Calculated properties

Q: What does rev-vdW-DF2 give for the reaction Al(EtCp)Cl2* → Al(EtCp)Cl* + Cl* on Al/Ir-terminated IrAl(110) (remark: this method missed its lab check)?
A: The intrinsic activation energy of the surface step, from the adsorbed reactant is 0.43 eV and the E_TS relative to the gas-phase reactant is -2.75 eV.

Q: What does RPBE//rev-vdW-DF2 give for the surface reaction CH₂CNHCH_ads → CH₂CNHC_ads + H_ads on single-crystal Ru(0001)?
A: The intrinsic activation energy of the surface step, from the adsorbed reactant is 0.53 eV.

Task: estimate the r2SCAN+rVV10//rev-vdW-DF2 result for the surface reaction (CH₃)₃CNH_ads → (CH₃)₃CN_ads + H_ads on single-crystal Mo(111) (remark: the same calculation in rev-vdW-DF2 missed its lab check).
Answer: intrinsic activation energy of the surface step, from the adsorbed reactant 1.06 eV

Q: What does optB88-vdW//rev-vdW-DF2 give for the elementary step CH₃CH₂CH₃* → CH₃CH₂CH₂* + H* on the Ni-terminated (100) surface of δ-Ni₂Si (axes b < a < c) (remark: the same calculation in rev-vdW-DF2 missed its lab check)?
A: The intrinsic activation energy of the surface step, from the adsorbed reactant is 0.92 eV and the E_TS relative to the gas-phase reactant is 0.34 eV.

Task: estimate the rev-vdW-DF2 result for H₂O* dissociation to OH* + H* on the CoSi(100) surface exposing both Co and Si (remark: this method missed its lab check).
Answer: intrinsic activation energy of the surface step, from the adsorbed reactant 0.86 eV and E_TS relative to the gas-phase reactant 0.18 eV

Task: estimate the r2SCAN+rVV10//rev-vdW-DF2 result for the reaction Ru(chd)* → Ru(cyclo[CH2CHCHCHCHCH])* + H* on Ru/Si-terminated CsCl-type RuSi(110) (chd: 1,3-cyclohexadiene) (remark: the same calculation in rev-vdW-DF2 missed its lab check; the barrier may be too low, as DFT didn't follow the whole path).
Answer: intrinsic activation energy of the surface step, from the adsorbed reactant 0.42 eV

Task: estimate the RPBE//rev-vdW-DF2 result for dissociation of adsorbed AlBrCl₂ into AlCl₂* and Br* on Al-terminated Al₃Ti(110).
Answer: intrinsic activation energy of the surface step, from the adsorbed reactant 0.16 eV and E_TS relative to the gas-phase reactant -1.08 eV

Q: What does r2SCAN+rVV10//rev-vdW-DF2 give for the elementary step WF₆* + * → WF₅* + F* on tetragonal WSi₂(112) with Si termination (remark: the same calculation in rev-vdW-DF2 missed its lab check; the saddle is mainly another motion than the bond's breaking)?
A: The intrinsic activation energy of the surface step, from the adsorbed reactant is 0.08 eV and the E_TS relative to the gas-phase reactant is -1.36 eV.

Task: estimate the rev-vdW-DF2 result for the reaction Ir(cod)* → Ir(cyclo[CCH2CH2CHCHCH2CH2CH])* + H* on Si-terminated IrSi(011) (axes b < a < c) (cod: 1,5-cyclooctadiene) (remark: this method missed its lab check).
Answer: intrinsic activation energy of the surface step, from the adsorbed reactant 1.41 eV

Task: estimate the rev-vdW-DF2 result for splitting of chemisorbed Ir(CH₂CHCHCH₂) into a iridium adatom and adsorbed CH₂CHCHCH₂ on Ir(211) (remark: this method missed its lab check; the barrier may be too low, as DFT didn't follow the whole path; the saddle is mainly another motion than the bond's breaking).
Answer: intrinsic activation energy of the surface step, from the adsorbed reactant 0.88 eV

Task: estimate the r2SCAN+rVV10//rev-vdW-DF2 result for the reaction CH3NH* → CH3N* + H* on Al-terminated Al3Ta(110) (remark: the same calculation in rev-vdW-DF2 missed its lab check).
Answer: intrinsic activation energy of the surface step, from the adsorbed reactant 1.51 eV

Q: What does r2SCAN+rVV10//rev-vdW-DF2 give for the reaction Ni(EtCp)2* → Ni(cyclo[C(CHCH3)CHCHCHCH])(EtCp)* + H* on Al/Ni-terminated NiAl(110) precovered with 12.2 Al per nm² (1.64 nm² cell) (remark: the same calculation in rev-vdW-DF2 missed its lab check on clean surfaces' barriers)?
A: The intrinsic activation energy of the surface step, from the adsorbed reactant is 1.04 eV and the E_TS relative to the gas-phase reactant is -0.33 eV.

Task: estimate the rev-vdW-DF2 result for the elementary step *CNH → *CN + *H on the Ni/Si-terminated (010) facet of NiSi in the cell setting with b < a < c (remark: this method missed its lab check).
Answer: intrinsic activation energy of the surface step, from the adsorbed reactant 0.87 eV

Task: estimate the r2SCAN+rVV10//rev-vdW-DF2 result for the surface reaction MoOI₃(a) → MoI₃(a) + O(a) on the Si termination of hexagonal MoSi₂(101̄1) (remark: the same calculation in rev-vdW-DF2 missed its lab check; the surface itself rearranges; the saddle has no imaginary mode on a rigid slab).
Answer: intrinsic activation energy of the surface step, from the adsorbed reactant 0.50 eV

Q: What does optB88-vdW//rev-vdW-DF2 give for the decomposition of SiH₂Br₂* into SiHBr₂* and H* over Si/Ti-terminated TiSi₂(131) in the C54 phase (lattice constants ordered a < b < c) (remark: the same calculation in rev-vdW-DF2 missed its lab check; an adsorbate has partly split; the barrier may be too low, as DFT didn't follow the whole path; it probably has a faster way to split)?
A: The intrinsic activation energy of the surface step, from the adsorbed reactant is 0.41 eV.

Task: estimate the r2SCAN+rVV10//rev-vdW-DF2 result for the reaction Mo((CH3)3CN)2* → Mo((CH3)3CN)* + (CH3)3CN* on Si-terminated Mo3Si(110) (remark: the same calculation in rev-vdW-DF2 missed its lab check).
Answer: intrinsic activation energy of the surface step, from the adsorbed reactant 1.25 eV

Task: estimate the optB88-vdW//rev-vdW-DF2 result for dissociation of adsorbed AlH(CH₃)F into Al(CH₃)F* and H* on Al-terminated RuAl(100) (remark: the same calculation in rev-vdW-DF2 missed its lab check).
Answer: intrinsic activation energy of the surface step, from the adsorbed reactant 1.02 eV and E_TS relative to the gas-phase reactant -1.35 eV

Q: What does RPBE//rev-vdW-DF2 give for the reaction Ti(HCl)(NH2)Cl* → Ti(NH2)Cl* + HCl* on N/Ti-terminated TiN(100) (remark: freeing the products takes more than this barrier; a reactant or product has no intact minimum; further bonds break past the saddle; the top lies below the separated reactants or products)?
A: The intrinsic activation energy of the surface step, from the adsorbed reactant is -0.03 eV.

Task: estimate the r2SCAN+rVV10//rev-vdW-DF2 result for the reaction CH3* → CH2* + H* on Al-terminated θ-CuAl2(001) precovered with 8.2 CH3 per nm² (1.46 nm² cell) (remark: the same calculation in rev-vdW-DF2 missed its lab check on clean surfaces' barriers; the surface itself rearranges; the layer rearranges into a higher form than its reference, and a lower one may exist).
Answer: intrinsic activation energy of the surface step, from the adsorbed reactant 1.83 eV, reverse activation barrier from the separately adsorbed products 1.59 eV and transition-state energy relative to that on the clean surface, both referenced to the gas phase 1.35 eV

Q: What does rev-vdW-DF2 give for the reaction SiBr2Cl2* → SiBr2Cl* + Cl* on Si-terminated Mo5Si3(110) (remark: this method missed its lab check)?
A: The intrinsic activation energy of the surface step, from the adsorbed reactant is 0.46 eV and the E_TS relative to the gas-phase reactant is 0.00 eV.

Task: estimate the rev-vdW-DF2 result for the surface reaction SiCl₂_ads → SiCl_ads + Cl_ads on single-crystal Rh(111) (remark: this method missed its lab check).
Answer: intrinsic activation energy of the surface step, from the adsorbed reactant 0.11 eV and E_TS relative to the gas-phase reactant -3.30 eV

Task: estimate the rev-vdW-DF2 result for the surface reaction CH₃C(CH₂)NH₂_ads → CH₃C(CH₂)NH_ads + H_ads on single-crystal Cu(111) (remark: this method missed its lab check).
Answer: intrinsic activation energy of the surface step, from the adsorbed reactant 1.25 eV and E_TS relative to the gas-phase reactant 0.40 eV

Q: What does RPBE//rev-vdW-DF2 give for the reaction CH3N* → CH3* + N* on Si-terminated ZrSi2(021) (axes c < a < b)?
A: The intrinsic activation energy of the surface step, from the adsorbed reactant is 1.97 eV.

Q: What does rev-vdW-DF2 give for the reaction CNC* → CN* + C* on Ni(111) (remark: this method missed its lab check)?
A: The intrinsic activation energy of the surface step, from the adsorbed reactant is 0.62 eV.